Calculated properties

We ran DFT-r2SCAN on LaTiO2S [P4/mmm] (at 12 GPa) and found that its electronic density of states near the Fermi level (within about 0.2 eV) is 0.335 states/eV per atom. When MoPtSe2Te2 [#156] is calculated with rev-vdW-DF2, the electronic density of states near the Fermi level (within about 0.2 eV) is 0.499 states/eV per atom. When Al3AgCo2 [#8] (at 4.5 gigapascals) is calculated with DFT-PBEsol, the electronic density of states near the Fermi level (within about 0.2 eV) is 0.528 states/eV per atom. We ran SCAN on CoAg [P4mm] and found that its electronic density of states near the Fermi level (within about 0.2 eV) is 0.624 states/eV per atom, its spin polarization ratio near the Fermi energy is -54.96 % and its maximum local spin moment is 2.070 μ_B.